We ran HSE06//r2SCAN+rVV10 on initially clean β-Si3N4(10-10) with 3.0 Cl/nm² adsorbed (1.32 nm² slab cell) (remark: a rebuilt layer, which a real surface needn't reach) and found that its E_HOMO of the slab's top half (vs. vacuum level) is -7.12 eV and its conduction band minimum of the slab's upper half relative to vacuum is -2.86 eV.
When initially bare AlN(10-10), after adsorbing 6.5 HBr per nm² (0.93 nm² cell) is calculated with HSE06//r2SCAN+rVV10, the E_HOMO of the slab's top half (vs. vacuum level) is -6.67 eV and the conduction band minimum of the slab's upper half relative to vacuum is -2.68 eV.
We ran HSE06//r2SCAN+rVV10 on a rearranged form of bare monoclinic HfO2(001), after adsorbing 5.7 HF per nm² (1.05 nm² cell) (remark: a rebuilt layer, which a real surface needn't reach) and found that its E_HOMO of the slab's top half (vs. vacuum level) is -8.68 eV and its conduction band minimum of the slab's upper half relative to vacuum is -2.49 eV.
When initially bare anatase TiO2(101), after replacing 5.2 O per nm² by 2 Br each (1.16 nm² cell) is calculated with r2SCAN+rVV10 (remark: a rebuilt layer, which a real surface needn't reach), the E_HOMO of the slab's top half (vs. vacuum level) is -7.54 eV and the conduction band minimum of the slab's upper half relative to vacuum is -6.05 eV.